Simulation summary

r²SCAN predicts that Si on In's site next to interstitial H in zinc-blende InP [F-43m] (in its lowest form at each charge) has an algebraically smallest eigenvalue of P_ij, the elastic dipole tensor, in the 0 charge state (positive if the crystal expands) of -5.9 eV, an intermediate eigenvalue of the elastic dipole tensor in charge state 0 (positive for lattice expansion) of -5.9 eV and a P_1 in the 0 charge state (elastic dipole principal values ordered P_1 ≥ P_2 ≥ P_3, positive for dilatation of the crystal) of -5.3 eV.
HSE predicts that Cl_i in cubic yttria (lowest-energy state along the hop path) (remark: a rival form or path lies close; not checked against measurements) has a P_min (q = +1, E_F at VBM), lowest principal value of the elastic dipole tensor P_ij (P > 0 for expansion) of 14.3 eV, a median eigenvalue of P_ij for q = +1 and E_F = E_v (positive = lattice expansion) of 18.5 eV and a largest principal value of the elastic dipole tensor in charge state +1 with the Fermi level at the VBM (positive for lattice expansion) of 21.7 eV.
r²SCAN predicts that Ca_i in anatase titania [I41/amd] (lowest-energy state along the hop path) (remark: a rival form or path lies close; not checked against measurements) has a P_min (q = +2, E_F at VBM), lowest principal value of the elastic dipole tensor P_ij (P > 0 for expansion) of 8.3 eV, a median eigenvalue of P_ij for q = +2 and E_F = E_v (positive = lattice expansion) of 17.0 eV and a largest principal value of the elastic dipole tensor in charge state +2 with the Fermi level at the VBM (positive for lattice expansion) of 33.8 eV.
HSE gives the (Ga_Si–Au_Si) defect complex in diamond cubic silicon [Fd-3m] (lowest formation energy configuration for each q) a P_min (q = +1, E_F at VBM), lowest principal value of the elastic dipole tensor P_ij (P > 0 for expansion) of 0.7 eV, a median eigenvalue of P_ij for q = +1 and E_F = E_v (positive = lattice expansion) of 2.1 eV and a largest principal value of the elastic dipole tensor in charge state +1 with the Fermi level at the VBM (positive for lattice expansion) of 10.3 eV.
DD-r2SCAN predicts that Mn_i in rutile stannic oxide (lowest-energy state along the hop path) (remark: the supercell may bias an open shell's anisotropy; not checked against measurements) has a P_min (q = +2, E_F at VBM), lowest principal value of the elastic dipole tensor P_ij (P > 0 for expansion) of 8.4 eV, a median eigenvalue of P_ij for q = +2 and E_F = E_v (positive = lattice expansion) of 14.2 eV and a largest principal value of the elastic dipole tensor in charge state +2 with the Fermi level at the VBM (positive for lattice expansion) of 20.4 eV.
r²SCAN predicts that Sc on Mg's site next to a vacancy of Mg in MgO [Fm-3m] (in its lowest form at each charge) (remark: the supercell may bias an open shell's anisotropy; not checked against measurements) has a P_min (q = +1, E_F at VBM), lowest principal value of the elastic dipole tensor P_ij (P > 0 for expansion) of 3.4 eV, a median eigenvalue of P_ij for q = +1 and E_F = E_v (positive = lattice expansion) of 4.7 eV and a largest principal value of the elastic dipole tensor in charge state +1 with the Fermi level at the VBM (positive for lattice expansion) of 5.5 eV.
DD-r2SCAN gives Cd_Ga in monoclinic gallium(III) oxide (lowest formation energy configuration for each q) (remark: the supercell may bias an open shell's anisotropy; not checked against measurements) a P_min (q = +1, E_F at VBM), lowest principal value of the elastic dipole tensor P_ij (P > 0 for expansion) of 9.9 eV, a median eigenvalue of P_ij for q = +1 and E_F = E_v (positive = lattice expansion) of 16.2 eV and a largest principal value of the elastic dipole tensor in charge state +1 with the Fermi level at the VBM (positive for lattice expansion) of 16.7 eV.
r²SCAN predicts that C on N's site next to Y on Al's site in wurtzite AlN [P63mc] (in its lowest form at each charge) (remark: the pair may not be bound; not checked against measurements) has a P_min (q = -1, E_F at VBM), lowest principal value of the elastic dipole tensor P_ij (P > 0 for expansion) of 7.1 eV, a median eigenvalue of P_ij for q = -1 and E_F = E_v (positive = lattice expansion) of 29.8 eV and a largest principal value of the elastic dipole tensor in charge state -1 with the Fermi level at the VBM (positive for lattice expansion) of 29.8 eV.
r²SCAN gives the (H_i–Zr_Al) defect complex in alpha-aluminum oxide [R-3c] (lowest formation energy configuration for each q) (remark: the supercell may bias an open shell's anisotropy; not checked against measurements) a P_min (q = -1, E_F at VBM), lowest principal value of the elastic dipole tensor P_ij (P > 0 for expansion) of 12.1 eV, a median eigenvalue of P_ij for q = -1 and E_F = E_v (positive = lattice expansion) of 32.2 eV and a largest principal value of the elastic dipole tensor in charge state -1 with the Fermi level at the VBM (positive for lattice expansion) of 33.5 eV.
HSE gives the (H_i–Cd_Ga) defect complex in zincblende gallium(III) phosphide [F-43m] (lowest formation energy configuration for each q) (remark: not checked against measurements) an algebraically smallest eigenvalue of P_ij, the elastic dipole tensor, in the 0 charge state (positive if the crystal expands) of 9.5 eV, an intermediate eigenvalue of the elastic dipole tensor in charge state 0 (positive for lattice expansion) of 9.5 eV and a P_1 in the 0 charge state (elastic dipole principal values ordered P_1 ≥ P_2 ≥ P_3, positive for dilatation of the crystal) of 10.4 eV.
DD-r2SCAN gives the (H_i–Y_Zr) defect complex in ordered Hf0.5Zr0.5O2 [Pc] (chemically ordered alloy, most stable configuration at every charge state) (remark: not checked against measurements) an algebraically smallest eigenvalue of P_ij, the elastic dipole tensor, in the 0 charge state (positive if the crystal expands) of 6.9 eV, an intermediate eigenvalue of the elastic dipole tensor in charge state 0 (positive for lattice expansion) of 11.5 eV and a P_1 in the 0 charge state (elastic dipole principal values ordered P_1 ≥ P_2 ≥ P_3, positive for dilatation of the crystal) of 13.2 eV.
HSE predicts that the (v_Cu–Zn_Cu) defect complex in cuprite (copper(I) oxide) (lowest formation energy configuration for each q) (remark: not checked against measurements) has an algebraically smallest eigenvalue of P_ij, the elastic dipole tensor, in the 0 charge state (positive if the crystal expands) of -16.1 eV, an intermediate eigenvalue of the elastic dipole tensor in charge state 0 (positive for lattice expansion) of -11.5 eV and a P_1 in the 0 charge state (elastic dipole principal values ordered P_1 ≥ P_2 ≥ P_3, positive for dilatation of the crystal) of -10.6 eV.